Computed values

According to r2SCAN shifted to the HSE06 gap, K2Na2P4O12·2H2O in P-1 has a refractive index in the long-wavelength limit of 1.50, a high-frequency dielectric constant of 2.25, a n(589 nm) of 1.51, a long-wavelength refractive-index anisotropy of 0.014, an optical birefringence at 589 nm of 0.014 and an Abbe's number of 83.